Computed values

ordered Mg<sub>0.5</sub>Zn<sub>0.5</sub>I<sub>2</sub> (No. 10); PBEsol+D3; directionally averaged hole effective mass (harmonic mean): 0.676 m0